Simulation summary

Within ωB97M-V//r2SCAN+rVV10, ClF3 adsorption on chlorinated rutile-phase TiO2(110) (2.6 Cl_t and 2.6 Cl_br per nm²) (coverage 0.87 per nm², intact) (remark: not checked against measurements; depends on the slab's thickness; at best metastable, as a reacted form is lower in r2SCAN+rVV10) is found to have an adsorption energy (negative if bound) of -0.97 eV.
the reaction Ru(EtCp)* + H* → Ru* + EtCpH* on Ru(10-15) (EtCpH: 1-ethylcyclopentadiene) was studied in optB88-vdW//rev-vdW-DF2 (remark: this method puts whole depositions too far uphill), where its reaction energy (each species adsorbed separately) equals 0.71 eV.
the gas-phase ion-pair formation e⁻ + SiMe(NEt2) → SiMe⁻ + NEt2⁺ (rearranged) + e⁻ was studied in r2SCAN-D4//ωB97X-D3(BJ) (remark: not checked against measurements), where its thermochemical threshold energy at 0 K equals 7.98 eV.
Within r2SCAN+rVV10, Si-doped tetragonal Hf0.5Zr0.5O2 (P42/nmc) with 6.25% of the cation sites substituted (clamped to the polar phase's (111) plane at -2% biaxial strain, in its own lowest orientation, one quasi-random Hf15Zr15Si2O64 cell) (remark: not checked against measurements; the tetragonal cell is distorted, and is tetragonal only on average) is found to have a mean optical permittivity of 4.77.
the gas-phase reaction Ru(C6H6)(tmm) → Ru(C6H6) + tmm (tmm: trimethylenemethane) was studied in RPBE//PBE0-D3(BJ) (remark: not checked against measurements; a species has a lower, rearranged form), where its reaction enthalpy at 298 K equals 433.0 kJ/mol.
Within r²SCAN, the Σ3 (111)[1-10] symmetric tilt grain boundary in bcc Mo (pulled along its normal at 0 K with the lateral lattice held, 30-site bicrystal 4.5 Å across at its narrowest with boundaries 14 Å apart) (remark: not checked against measurements) is found to have a change in the ideal tensile strength from the perfect crystal's (that being pulled the same way in its smallest cell) of -15.8 %.
a substitutional nitrogen impurity (N_O) in an amorphous oxide of Ga and Zn in the atomic ratio 1:1 (charge +1, as N bonded to an O, with O bonded to Zn at 1.94 Å, Ga at 2.31 Å, and N bonded to Ga at 1.87 Å, Zn at 1.97 Å, Ga at 1.97 Å) was studied in r²SCAN (remark: a learned potential made the glass), where its O-N bond length equals 1.511 Å, its highest harmonic wavenumber of the defect's atoms, with the host held equals 804 cm-1, its Bader charge of that O equals -0.88 e and its Bader charge of that N equals -0.96 e.
CH2NH* → CH2N* + H* on Si-terminated TiSi(210) (b < c < a) was studied in r2SCAN+rVV10//rev-vdW-DF2 (remark: the same calculation in rev-vdW-DF2 missed its lab check), where its activation barrier from the adsorbed reactant equals 0.89 eV and its energy of the transition state relative to the gas-phase reactant equals -0.87 eV.